Calculations on the band of the rock of NH2 bonded to Si (3 modes per cell) at the reacting site after the step N-H* + SiMe3(NMe2) → N-SiMe2(NMe2)* + CH4 on NH2/NH-terminated β-Si3N4(0001) (6.0 NH2 nm⁻², 6.0 NH nm⁻²) (cell area 1.5 nm²) with r²SCAN+rVV10 (remark: such values missed their lab check in r2SCAN+rVV10; the product may have lower forms) yield a harmonic wavenumber (intensity-weighted mean) of 895 cm-1 and a harmonic wavenumber with D in place of H of 720 cm-1.